Simulation summary

compound; system; method; remark; log10 of an upper bound on the rate constant in s⁻¹ at 300 °C, in 100 Pa of N2
gas-phase reaction CH3CH2CH2CH3 → CH3CH2CH2 + CH3; -; a collision-limit estimate on ωB97M(2)//PBE0-D3(BJ) with Lindemann falloff; not checked against measurements; -15.0
gas-phase reaction AlH(CH3)Cl → AlHCl + CH3; -; a collision-limit estimate on PBE0-D3(BJ) with Lindemann falloff; not checked against measurements; -13.4
gas-phase reaction Si(CH3)3(OH) → Si(CH3)2(OH) + CH3; -; a collision-limit estimate on CCSD(T)//PBE0-D3(BJ) with Lindemann falloff; not checked against measurements; -16.7
gas-phase reaction Al(CH3CH(CH2)CH3)2(Me-amd) → Al(CH3CH(CH2)CH3)2 + Me-amd; Me-amd: N,N'-dimethylacetamidinate; a collision-limit estimate on PBE0-D3(BJ) with Lindemann falloff; not checked against measurements; -23.5
gas-phase reaction AlH2(N(CH3)2) → AlH(N(CH3)2) + H; -; a collision-limit estimate on CCSD(T)//PBE0-D3(BJ) with Lindemann falloff; not checked against measurements; -15.8
gas-phase reaction MoO2Cl → MoO2 + Cl; -; a collision-limit estimate on r2SCAN-D4//PBE0-D3(BJ) with Lindemann falloff; not checked against measurements; -27.7
gas-phase reaction Ir(cod)Cp → Ir(cod) + Cp; cod: 1,5-cyclooctadiene; a collision-limit estimate on CCSD(T)//PBE0-D3(BJ) with Lindemann falloff; not checked against measurements; -23.2
gas-phase reaction Al(dmap)(CH3)2 → Al(CH3)2 + dmap; dmap: 1-dimethylamino-2-propoxide; a collision-limit estimate on ωB97M-V//PBE0-D3(BJ) with Lindemann falloff; not checked against measurements; -32.4
gas-phase reaction AlH2(dmap) → AlH2 + dmap; dmap: 1-dimethylamino-2-propoxide; a collision-limit estimate on ωB97M-V//PBE0-D3(BJ) with Lindemann falloff; not checked against measurements; -33.2
gas-phase reaction Al(Me-amd)Cl2 → Al(Me-amd)Cl + Cl; Me-amd: N,N'-dimethylacetamidinate; a collision-limit estimate on CCSD(T)//PBE0-D3(BJ) with Lindemann falloff; not checked against measurements; -29.6
gas-phase reaction Co(acac)2 → Co(acac) + acac; acac: acetylacetonate; a collision-limit estimate on PBE0-D3(BJ) with Lindemann falloff; not checked against measurements; -19.5
gas-phase reaction Al(Me-amd)Cl2 → Al(CH3NC(CH3)NCH2)Cl2 + H; Me-amd: N,N'-dimethylacetamidinate; a collision-limit estimate on ωB97M(2)//PBE0-D3(BJ) with Lindemann falloff; not checked against measurements; -17.8
the gas-phase reaction Al(C2H5)2(hfac) → Al(C2H5)2 + hfac; hfac: hexafluoroacetylacetonate; a collision-limit estimate on ωB97M(2)//PBE0-D3(BJ) with Lindemann falloff; not checked against measurements; -31.6
gas-phase reaction MoOBr3 → MoBr3 + O; -; a collision-limit estimate on ωB97M-V//PBE0-D3(BJ) with Lindemann falloff; not checked against measurements; -35.1
gas-phase reaction RuH2(PF3)4 → RuH2(PF3)3 + PF3; -; a collision-limit estimate on ωB97M-V//PBE0-D3(BJ) with Lindemann falloff; not checked against measurements; 2.5
gas-phase reaction MoO2Cl2 → MoO2Cl + Cl; -; a collision-limit estimate on ωB97M-V//PBE0-D3(BJ) with Lindemann falloff; not checked against measurements; -20.4
gas-phase reaction WCl6 → WCl5 + Cl; -; a collision-limit estimate on ωB97M-V//PBE0-D3(BJ) with Lindemann falloff; "not checked against measurements; spin-orbit coupling is treated only roughly"; 0.5
gas-phase reaction Ni(tmeda)Cl2 → Ni(tmeda)Cl + Cl; tmeda: tetramethylethylenediamine; a collision-limit estimate on CCSD(T)//PBE0-D3(BJ) with Lindemann falloff; not checked against measurements; -14.0
gas-phase reaction Al(CH3CH(CH2)CH3)2(acac) → Al(CH3CH(CH2)CH3)(CH3CHCH2)(acac) + CH3; acac: acetylacetonate; a collision-limit estimate on r2SCAN-D4//PBE0-D3(BJ) with Lindemann falloff; not checked against measurements; -7.8
gas-phase reaction NbCl3 → NbCl2 + Cl; -; a collision-limit estimate on PBE0-D3(BJ) with Lindemann falloff; not checked against measurements; -24.1
gas-phase reaction Al(iPr-amd)(CH3)2 → Al(CH3)3 + CH3CH(CH3)NCNCH(CH3)CH3; iPr-amd: N,N'-diisopropylacetamidinate; transition-state theory on r2SCAN-D4//PBE0-D3(BJ) with Lindemann falloff; "the same calculation in ωB97M-V missed its lab check on main-group rates; the saddle lies below the separated products; a bond opens before this saddle, over an unknown barrier"; -7.5
gas-phase reaction Si(CH3)3(N(C(CH3)(NCH3))(CH3)) → Si(CH3)3(NC(CH3)(NCH3)) + CH3; -; a collision-limit estimate on ωB97M(2)//PBE0-D3(BJ) with Lindemann falloff; "not checked against measurements; a species has a lower, rearranged form"; -11.5
gas-phase reaction CH3CH(OH)CH2NCH2 → CH3CH(CH2)OH + CH2N; -; a collision-limit estimate on PBE0-D3(BJ) with Lindemann falloff; not checked against measurements; -8.1
gas-phase reaction RhH(CO)4 → Rh(CO)4 + H; -; a collision-limit estimate on CCSD(T)//PBE0-D3(BJ) with Lindemann falloff; not checked against measurements; -10.4
the gas-phase reaction Ir(EtCp)(cod) → Ir(EtCp) + cod; cod: 1,5-cyclooctadiene; a collision-limit estimate on ωB97M-V//PBE0-D3(BJ) with Lindemann falloff; "not checked against measurements; the products need a change of spin"; -22.2
gas-phase reaction AlH3(N(CH3)3) → AlH3 + N(CH3)3; -; a collision-limit estimate on r2SCAN-D4//PBE0-D3(BJ) with Lindemann falloff; not checked against measurements; 4.1
the gas-phase reaction CH3N(CH3)CH2CH2NCH2 → CH3N(CH3)CH2CH2 + CH2N; -; a collision-limit estimate on ωB97M(2)//PBE0-D3(BJ) with Lindemann falloff; not checked against measurements; -8.2
the gas-phase reaction CoH(PF3)4 → Co(PF3)4 + H; -; a collision-limit estimate on PBE0-D3(BJ) with Lindemann falloff; not checked against measurements; -7.4
gas-phase reaction MoO2I2 → MoO2I + I; -; a collision-limit estimate on PBE0-D3(BJ) with Lindemann falloff; not checked against measurements; -10.5
the gas-phase reaction Al(CH3O)I2 → Al(CH3O)I + I; -; a collision-limit estimate on ωB97M-V//PBE0-D3(BJ) with Lindemann falloff; not checked against measurements; -13.3
gas-phase reaction Ru(C6H6)(tmm) → Ru(tmm) + C6H6; tmm: trimethylenemethane; a collision-limit estimate on r2SCAN-D4//PBE0-D3(BJ) with Lindemann falloff; not checked against measurements; -8.2
the gas-phase reaction Ir(MeCp)(cod) → Ir(MeCp) + cod; cod: 1,5-cyclooctadiene; a collision-limit estimate on PBE0-D3(BJ) with Lindemann falloff; "not checked against measurements; the products need a change of spin"; -24.1